Calculated properties

Calculations on an O atom (bonded to 1 Ga and 2 Zn; 2.02 Å from the defect) at interstitial H (charge +1; as a hydroxyl; nearest metals Zn at 2.6 Å, Ga at 2.7 Å, In at 2.7 Å, Zn at 2.7 Å and Zn at 2.8 Å) in amorphous phase of InGaZnO₄ (270 K/ps quench) with HSE06 on r²SCAN geometries (remark: such values missed their lab check; a learned potential made the glass) yield a quadrupole coupling C_Q of ¹⁷O of 4.71 MHz. With rev-vdW-DF2, we obtain for Sc(cyclo[CCHCHCHCH]) adsorbed on Al/Sc-terminated Al3Sc(111) precovered with 13.8 Al per nm² (1.16 nm² cell) (remark: this method missed its lab check on clean surfaces; the surface itself rearranges) a formation energy (against Sc(s), CH4(g) and H2(g)) of 4.23 eV and a change in adsorption energy from the clean surface (positive if weaker) of 0.11 eV. Calculations on the etch step (*Si)2(*SiH)Si(NH2) + HF(g) → (*Si)2SiF(NH2) + *SiH2 (HF breaking the Si-Si dimer bond) on slab of Si(100)-(2×1) with one NH₂ and one H bonded to every dimer, NH₂ lining one side of the row and H the other (1.18 nm² cell) with transition-state theory on r²SCAN+rVV10 (remark: this method missed its lab check on barriers; a higher saddle may lie on the way) yield a log10 of the rate of crossing the barrier in s⁻¹ (from the gas at 1 Torr, per free site, 250 °C) of -4.5, a log10 of the rate of crossing the barrier in s⁻¹ (from the gas at 1 Torr, per free site, 600 °C) of -1.2, a log10 of the rate constant of crossing the barrier in s⁻¹ (from the adsorbed state, 25 °C) of -12.8, a log10 of the rate constant of crossing the barrier in s⁻¹ (from the adsorbed state, 250 °C) of -1.4 and a log10 of the rate constant of crossing the barrier in s⁻¹ (from the adsorbed state, 600 °C) of 4.7. Calculations on Cu on Hf's site in HfZrO4 (Pc) (polar orthorhombic phase, Hf and Zr in alternate (001) planes, charge -1, spin 1, about C1 symmetry, nucleus: O with 1 Cu at 2.07 Å, 2 Zr at 2.14 to 2.28 Å and 1 Hf at 2.25 Å, 2.07 Å from the atom with the most spin) with r²SCAN on HSE06 geometries yield a quadrupole coupling eQVzz/h of ¹⁷O of -2.74 MHz and a net spin on the atom (in its Voronoi cell) of 0.130 electrons. Calculations on gaseous AsI2 (name: arsenic diiodide) with PBE0-D3(BJ)//ωB97X-D3(BJ) (remark: not checked against measurements; probably a little low, as the bonds to iodine come out too short) yield a vertical electron affinity of 1.82 eV. Calculations on the splitting of the adsorbed aluminum acetylacetonate complex Al(acac)I2 into surface-bound Al(acac)I and I species on RhAl(110) terminated by a mixed Al–Rh plane (acac: acetylacetonate) with optB88-vdW//rev-vdW-DF2 (remark: the same calculation in rev-vdW-DF2 missed its lab check; the barrier may be too low, as DFT didn't follow the whole path) yield an energy of the transition state relative to the gas-phase reactant of -2.88 eV. Calculations on the reaction O-H* + Ru(EtCp)2 → O-Ru(EtCp)* + EtCpH (Ru(EtCp)2 = bis(ethylcyclopentadienyl)ruthenium) at a full inhibitor layer of hexamethyldisilazane (bound by SiMe3(NHSiMe3) + H* → SiC3H9* + SiC3H11N; 2.8 per nm²) on amorphous SiO2 with 4.1 OH per nm² (1.45 nm² cell) with r²SCAN+rVV10 (remark: not checked against measurements; from a constrained structure, not a true saddle; one patch of a glass that a learned potential made; the slab has a lower form) yield a transition-state energy (relative to the separated reactants) of 4.93 eV and an activation barrier (from the adsorbed state) of 5.54 eV. With r²SCAN+rVV10, we obtain for tricarbonyl(trimethylenemethane)ruthenium adsorbed on a full inhibitor layer of butanethiol (bound by BuSH + OH* → C4H9S* + H2O; 2.7 per nm²) on amorphous TiO2 with 4.1 OH per nm² (1.46 nm² cell) (remark: one patch of a glass that a learned potential made) a shortest distance from the molecule's O to the surface's Ti of 2.97 Å, a height of the precursor's Ru above the undisturbed layer's top heavy atom of -1.3 Å and a net Bader charge of the adsorbed molecule of -0.03 e. With r²SCAN with HSE06 band edges, we obtain for bismuth substituting for hafnium in t-HfO₂ (remark: spin-orbit coupling matters here, and is left out; the host's gap may be too narrow; this method missed its lab check) a transition level above valence band (+1/-1) of 2.05 eV and a transition level below conduction band (+1/-1) of 4.32 eV. With HSE06 (partly with r²SCAN force constants) + T-matrix and Boltzmann transport, we obtain for magnesium substituting for boron in cubic BP (charge -1, no free-carrier scattering) (remark: the same calculation in r2SCAN missed its lab check on dopants that give free carriers) a threshold defect concentration (lowering the lattice thermal conductivity at 300 K by 10%) of 1.7e+18 cm⁻³ and a threshold defect concentration (lowering the lattice thermal conductivity at 300 K by 50%) of 3.3e+19 cm⁻³. Calculations on scission of surface-bound CHCC into surface-bound CH and C2 on Ru(10-15) with rev-vdW-DF2 (remark: this method missed its lab check) yield an activation barrier from the adsorbed reactant of 1.07 eV. With r²SCAN+rVV10, we obtain for wurtzite Al₀.₆₇Sc₀.₃₃N alloyed with Ga at 25% of the cation sites (stress-free, one quasi-random Al20Sc16Ga12N48 cell) a static permittivity perpendicular to c (at fixed strain) of 9.88 and a static permittivity along c (at fixed strain) of 12.98. Calculations on an O atom (neighbours In at 2.07 Å (which has 4 O), In at 2.11 Å (5 O), In at 2.26 Å (6 O); 2.43 Å from the defect) at interstitial H (charge 0; as H on metal; nearest metals Ga at 1.9 Å, In at 2.4 Å, In at 2.5 Å, In at 2.6 Å and Ga at 2.9 Å) in amorphous In-Ga-Zn-O (In:Ga:Zn = 3:2:1) with HSE06 on r²SCAN geometries (remark: a learned potential made the glass; this form is never the stable one in HSE06) yield an isotropic ¹⁷O hyperfine coupling of -18.3 MHz, a principal ¹⁷O hyperfine value (smallest in size) of -6.3 MHz, a principal ¹⁷O hyperfine value (middle in size) of -6.8 MHz and a principal ¹⁷O hyperfine value (largest in size) of -41.7 MHz. Calculations on monoclinic P21/c HfO₂ with 12.5% cation-site Fe doping and 3.12% of O sites vacant for charge compensation (stress-free, one quasi-random Hf28Fe4O62 cell) with hybrid DFT (HSE06) yield a mean static permittivity (at fixed strain) of 17.2, a lowest principal static permittivity (at fixed strain) of 15.1, a middle principal static permittivity (at fixed strain) of 17.5 and a highest principal static permittivity (at fixed strain) of 19.0. Calculations on the gas-phase reaction Cu(dmap)2 + NH3 → Cu(NH2)(dmap) + Hdmap (dmap: 1-dimethylamino-2-propoxo) with r²SCAN-D4//PBE0-D3(BJ) (remark: not checked against measurements) yield a reaction enthalpy at 298 K of 104.5 kJ/mol. With HSE06 on r²SCAN+rVV10 geometries, we obtain for monoclinic (P21/c) Hf₀.₅Zr₀.₅O₂ with Gd on 12.5% and Ge on 6.25% of cation sites and compensating vacancies on 3.12% of O sites (stress-free, one quasi-random Hf13Zr13Gd4Ge2O62 cell) (remark: not checked against measurements) an energy relative to the polar Pca21 phase of -31.3 meV per formula unit. With r²SCAN+rVV10, we obtain for O dopant on the N sublattice at the (11-20)-plane 180° domain wall in wurtzite AlN (the armchair inversion boundary, charge +1, one defect per 107 Å² of wall) (remark: not checked against measurements; uncorrected for its images' field, which can attract the wall) a binding energy to the wall (positive if they attract) of 0.109 eV and a size of its energy difference between the two domains of 0.000 eV. Calculations on sulfur substituting for phosphorus in zinc-blende AlP with DD-RSH-CAM + a hydrogenic model with r²SCAN's band mass (remark: this method missed its lab check) yield a transition level above valence band (+1/0) of 2.44 eV and a transition level below conduction band (+1/0) of 0.05 eV. Calculations on cobalt substituting for molybdenum in Mo₃Si (Pm-3n) with DFT-PBEsol (remark: not checked against measurements; it's magnetic in only some functionals) yield a formation energy relative to that of Co's most stable site (extreme Mo-rich limit, where a native defect costs no energy) of 2.05 eV, a formation energy relative to that of Co's most stable site (extreme Si-rich limit, where a native defect costs no energy) of 0.00 eV and a formation energy relative to that of Co's most stable site (chemical potentials midway between their two extremes) of 0.19 eV. Calculations on SiClN(C(CH₃)(NCH₃))(CH₃)* → SiN(C(CH₃)(NCH₃))(CH₃)* + Cl* on the Ni/Si-terminated NiSi(111) surface with rev-vdW-DF2 (remark: the surface itself rearranges) yield a Si-Cl distance in the transition state (breaking bond) of 2.51 Å, a magnitude of the transition state's imaginary frequency (rigid slab) of 66 cm-1, a net Bader charge on the adsorbate in the transition state of -0.58 e and a zero-point correction to the forward barrier of 0.04 eV. With PBE0-D3(BJ)//ωB97X-D3(BJ), we obtain for the dissociative attachment process e + IrClBr → Br⁻ + IrCl in the gas phase (remark: not checked against measurements) a thermochemical threshold energy at 0 K of 0.26 eV. Calculations on an isolated gold adatom on the clean (0001) face of alpha-phase Al₂O₃ with transition-state theory on rev-vdW-DF2 with r²SCAN+rVV10's prefactor (remark: the same calculation in r2SCAN+rVV10 missed its lab check on barriers) yield a rate per path of hopping in the easiest direction (25 °C) of 2.5e+08 s⁻¹, a rate per path of hopping in the easiest direction (100 °C) of 1.4e+09 s⁻¹, a rate per path of hopping in the easiest direction (250 °C) of 1.1e+10 s⁻¹ and a rate per path of hopping in the easiest direction (400 °C) of 3.2e+10 s⁻¹. Calculations on gaseous SiHFI2 (name: fluorodiiodosilane) with ωB97M-V without VV10//ωB97X-D3(BJ) yield a dipole moment of 0.94 D. Calculations on the OH⁺ + HfCl₂(OH) + 2e⁻ fragmentation channel of gas-phase HfCl₂(OH)₂ under electron impact with r²SCAN-D4//ωB97X-D3(BJ) (remark: not checked against measurements) yield a thermochemical threshold energy at 0 K of 18.61 eV.